crystal & symmetry & theory & calculated Eg [eV] & lab value \\
\hline
ordered Zr0.25Ti0.75O2 & P2/m, monoclinic & GFN1-xTB (tight binding) & 1.63 & - \\
germanium dioxide & Pccn, orthorhombic & PBE+D3(BJ) & 3.30 & GeO2 (rutile, P42/mnm): band gap = 4.6 eV \\